Computed values

r2SCAN predicts that trigonal Pd3PtAg2S6 (P-3m1) has a calculated energy band gap of 0.7 eV.
LDA predicts that trigonal YAl2S3 (P-3m1) has a DOS within ~0.2 eV of E_F of 0.373 states/eV per atom.
HISS predicts that tetragonal Sc3CoNiPt (I4/mmm) has a DOS within ~0.4 eV of E_F of 0.374 states/eV per atom, a spin polarisation of the electronic states near the Fermi level of 29.88 % and a maximum atom-resolved spin moment of 1.667 Bohr magnetons.
r2SCAN gives trigonal ScYN2 (P-3m1) an average volume per atom of 13 Å³/atom.
MS-B86bl gives trigonal Ca3S2Se (P-3m1) a CBM effective mass of 0.43 m0.
PBEsol gives tetragonal ZrRh2Li (P4/mmm) an incompressibility of 155 GPa.
r2SCAN predicts that monoclinic InGa2BP4 (Pm) (on the lattice of InGa2BAs4) has a mean nearest-neighbour (NN) spacing of 2.282 Å and an average first-shell bond length around the P site of 2.367 Å.
PET-OMat-S (machine-learned potential) gives AlPN2 (P-4m2) a ΔH_f of -0.1 eV/atom.
HSE06 predicts that cubic Ba2CdSeO6 (Fm-3m) has an average volume per atom of 14 Å³/atom.
HSE06 predicts that tetragonal CaY2Pt3 (P4/mmm) has a DOS within ~0.2 eV of E_F of 0.434 states/eV per atom.
PBEsol predicts that tetragonal NbZn2Ga (P4/mmm) (-2.25% uniaxial strain along [100]) has a lowest ω_opt(Γ) (< 0 if imaginary) of 146.8 cm⁻¹.
HSE06 predicts that monoclinic Ga2Al4PNAs4 (Cm) (+1.5% shear strain between [001] and [010]) has a calculated energy band gap of 1.1 eV.